First-principles data

crystal	system	method	remark	H–C separation at the saddle point for the bond that forms [Å]	d_TS(Si–C) of the bond cleaved in the reaction [Å]	d_TS(O–H) of the bond cleaved in the reaction [Å]	lower bound for the imaginary normal-mode frequency of the first-order saddle point [cm-1]	ΔZPE‡ [eV]
methylated amorphous SiO2 (a model of SiOCH), with 2.8 Si-CH3 and 1.4 OH per nm²	reaction C4H11O3Si* + H* → C4H10 + H2O3Si* at a full inhibitor layer of butyltrihydroxysilane (bound by Si(nBu)(OH)3 → SiC4H11O3* + H*; 2.8 per nm²), 1.45 nm² cell	r²SCAN+rVV10	one patch of a glass that a learned potential made; the slab may have a lower form	1.36	2.13	1.26	1195	-0.13